{"compound": "amorphous SiO2 surface with 4.1 OH groups per nm²", "system": "band of the O-H stretch of OH bonded to Si (2 modes per cell) at the reacting site before the step O-H* + SiMe3(OEt) → O-SiMe2(OEt)* + CH4, slab model with a cell area of 1.5 nm²", "method": "r²SCAN+rVV10", "remark": "such values missed their lab check in r2SCAN+rVV10; one small patch, and a learned potential made the glass", "harmonic wavenumber of the band's lowest mode [cm-1]": 3831, "harmonic wavenumber of the band's highest mode [cm-1]": 3861, "harmonic wavenumber (as seen by a field normal to the surface) [cm-1]": 3859, "harmonic wavenumber (as seen by a field parallel to the surface) [cm-1]": 3835}